Calculations on the SiOC(CH3)(CHC(CH3)(O)) surface species on Ru(10-15) with rev-vdW-DF2 yield a smallest bond length between C of the adsorbate and Ru of the surface of 2.19 Å, a smallest bond length between O of the adsorbate and Ru of the surface of 1.97 Å, a smallest bond length between Si of the adsorbate and Ru of the surface of 2.41 Å, a largest C-C bond length inside the adsorbate of 1.51 Å, a r_max(C–O), adsorbate-internal bonds of 1.49 Å and an O–Si bond length in the adsorbate of 1.74 Å.